Calculated properties

r²SCAN predicts that Hf₃V (Fm3̄m, no. 225) (remark: doubtful: the run may have ended in a false, metastable or unconverged electronic or spin state) has a mass density of 12.36 g/cm^3, a mean nearest-neighbour (NN) spacing of 2.947 Å, a lattice constant a of 6.806 Å, an average distance d_avg from V to the 8 nearest atoms of 2.947 Å and an average distance d_avg from Hf to the 8 nearest atoms of 2.947 Å.
r²SCAN gives a neutral Au vacancy in Ba8Au2AgP (P2/m) (24-atom cell, from the pure elements) (remark: doubtful: it includes the strain energy of another functional's geometry) a formation enthalpy of 1.74 eV.
r²SCAN predicts that Ir on the W site (8-fold site) in W₂As₃ (C2/m, no. 12) (substitution level 1/12) has a lattice constant a of 13.34 Å, a b-axis lattice constant of 3.326 Å, a length of lattice vector c of 9.627 Å, a doped-site bond distance d_avg, averaged over the 8 nearest neighbours of 2.659 Å and a relative change in volume per atom of 0.146 %.
HSE06 predicts that Bi on the vanadium site in alpha-V₂O₅ (substitution level 1/8) (remark: doubtful: it relaxed to a cell whose proportions differ from the given one's by over 8%) has a calculated largest Eg near the Fermi energy of 2.935 eV and a calculated electronic gap between occupied and empty levels of 2.935 eV. As measured, undoped V2O5 (Pmmn) has a band gap of 2.34 eV.
vdW-DF3-opt1 gives Ba₂ScPd₄Sb₃ (P4̄m2, no. 115) a density of electronic states g(E) within roughly 0.4 eV on either side of the Fermi level of 0.577 states/eV per atom.
r2SCAN+D3(BJ)-ATM predicts that the (110) surface plane of columbite-type SnO₂ (3.7-Å-thick slab) has an ionization energy of 8.01 eV. In experiments on SnO2 (P42/mnm), the ionisation energy is 8.6 eV.
GGA-PBEsol gives the (100) surface plane of ordered GaAs₀.₅Sb₀.₅ (Pmn2₁, no. 31) (4.2-Å-thick slab) a surface energy γ of 0.49 J/m2.
MVS gives the (101̄0) surface plane of ScAgSe₂ (P3̄m1, no. 164) (10.0-Å-thick slab) an electron affinity (EA) of 4.57 eV.